Computed values

1. CsC8 [P6/mmm]: PBEsol lattice parameter along the a axis 4.952 Å, mass per unit volume 3.036 g/cm³, mean nearest-neighbour distance 1.634 Å, shortest interatomic distance 1.428 Å
2. LaRuZn, (10-10) film, about 12 Å thick (on the ordered crystal's own axes): PBEsol lattice parameter along the a axis 4.185 Å, cell length b 6.934 Å, mean nearest-neighbour distance 2.658 Å, z_max − z_min of the atomic positions 10.97 Å
3. Ga3AlSb4 [C2221], Ge substituting for Sb (next to 4 Ga), 1 in 16: r2SCAN lattice parameter along the a axis 12.23 Å, cell length b 12.23 Å, c lattice constant 6.116 Å, average nearest-neighbor distance at the 4-coordinate dopant site 2.462 Å, change in cell volume per atom -1.471 %
4. RbAgGaF6 [C2]: PBEsol lattice parameter along the a axis 5.735 Å, cell length b 9.407 Å, c lattice constant 5.908 Å, mass per unit volume 3.931 g/cm³, mean nearest-neighbour distance 2.024 Å, angle β between the conventional lattice vectors a and c 91.78 deg
5. LaTaN2O [Fmm2]: r2SCAN lattice parameter along the a axis 7.899 Å, cell length b 8.221 Å, c lattice constant 8.148 Å
6. TaAt4 [C2/m], Te_{At} defect (site 3 of 3), 1 in 24: r²SCAN+D3(BJ) lattice parameter along the a axis 13.80 Å, cell length b 7.768 Å, c lattice constant 9.683 Å, mean shortest interatomic distance from the doping site 2.585 Å, change in cell volume per atom -0.621 %
7. PtPd2Au [C2/m], In substituting for Au, 1 in 9: r2SCAN lattice parameter along the a axis 4.857 Å, cell length b 2.803 Å, c lattice constant 9.332 Å, average nearest-neighbor distance at the 12-coordinate dopant site 2.815 Å, change in cell volume per atom 0.250 %
8. Ti3Ga [Pmmn]: r2SCAN lattice parameter along the a axis 4.626 Å, cell length b 5.476 Å, c lattice constant 5.125 Å, mass per unit volume 5.457 g/cm³, mean nearest-neighbour distance 2.723 Å, shortest interatomic distance 2.704 Å
9. NbRuRhAl, thin (110)-oriented layer, about 8 Å thick: PBEsol lattice parameter along the a axis 4.231 Å, cell length b 6.409 Å, mean nearest-neighbour distance 2.550 Å, z_max − z_min of the atomic positions 6.668 Å
10. InGa4As4Sb [Imm2], Se_{Sb} defect, 1 in 5: r2SCAN lattice parameter along the a axis 4.134 Å, cell length b 4.119 Å, c lattice constant 29.40 Å, average nearest-neighbor distance at the 4-coordinate dopant site 2.578 Å, change in cell volume per atom 0.033 %
11. Nb4BSi [P4/mcc], W_{Nb} defect, 1 in 16: r2SCAN lattice parameter along the a axis 5.970 Å, c lattice constant 5.009 Å, change in cell volume per atom -0.777 %
12. ZrTa5Al2C4 [P-3m1], Nb_{Ta} defect (site 3 of 3), 1 in 20: r2SCAN lattice parameter along the a axis 3.126 Å, c lattice constant 19.23 Å, average nearest-neighbor distance at the 6-coordinate dopant site 2.237 Å, change in cell volume per atom 0.081 %
13. zinc-blende HgSe [F-43m], Pb substituting for Hg, 1 in 16: r2SCAN lattice parameter along the a axis 6.222 Å, average nearest-neighbor distance at the 4-coordinate dopant site 2.916 Å, change in cell volume per atom 1.859 %
14. AgNCO [P21/m], Se substituting for Ag, 1 in 8: r²SCAN+rVV10 lattice parameter along the a axis 3.234 Å, cell length b 6.105 Å, c lattice constant 5.810 Å, average nearest-neighbor distance at the 2-coordinate dopant site 2.125 Å, change in cell volume per atom 2.268 %
15. Ag3Al5 [P2/m]: r2SCAN lattice parameter along the a axis 6.651 Å, cell length b 2.988 Å, c lattice constant 6.946 Å
16. Hf5RuRh4 [P4/mmm]: r2SCAN lattice parameter along the a axis 3.299 Å, c lattice constant 15.73 Å, mass per unit volume 13.63 g/cm³, mean nearest-neighbour distance 2.812 Å, shortest interatomic distance 2.808 Å
17. hcp Hf [P63/mmc]: r2SCAN lattice parameter along the a axis 3.195 Å, c lattice constant 5.031 Å, mass per unit volume 13.33 g/cm³, mean nearest-neighbour distance 3.119 Å, shortest interatomic distance 3.119 Å; vs measured: a = 3.188, c = 5.044 Å (hcp (A3), 293 K), density 13.3 g/cm³ (α)
18. In3NAsSb [Imm2], C substituting for N, 1 in 5: r2SCAN lattice parameter along the a axis 4.047 Å, cell length b 4.169 Å, c lattice constant 18.07 Å, average nearest-neighbor distance at the 4-coordinate dopant site 2.279 Å, change in cell volume per atom 0.227 %
19. YClBr2 [C2/m]: r²SCAN+D3(BJ) lattice parameter along the a axis 7.131 Å, cell length b 11.96 Å, c lattice constant 6.747 Å
20. TiTaCo3Cu [R3m], Zr substituting for Ti, 1 in 4: r2SCAN lattice parameter along the a axis 4.787 Å, c lattice constant 11.39 Å, average nearest-neighbor distance at the 16-coordinate dopant site 2.849 Å, change in cell volume per atom 1.604 %
21. Mo5RuAgAl [Pmm2], Cd_{Al} defect, 1 in 4: r2SCAN lattice parameter along the a axis 4.945 Å, cell length b 4.988 Å, c lattice constant 4.992 Å, average nearest-neighbor distance at the 12-coordinate dopant site 2.816 Å, change in cell volume per atom 0.814 %
22. ScAgCr2O8 [I-4m2]: r2SCAN lattice parameter along the a axis 6.974 Å, c lattice constant 6.085 Å
23. ScPd [Pm-3m], Au substituting for Pd, 1 in 16: r2SCAN lattice parameter along the a axis 3.301 Å, average nearest-neighbor distance at the 8-coordinate dopant site 2.882 Å, change in cell volume per atom 0.530 %
24. PtPdNi2Ge4 [Pm]: r2SCAN lattice parameter along the a axis 5.576 Å, cell length b 3.516 Å, c lattice constant 6.031 Å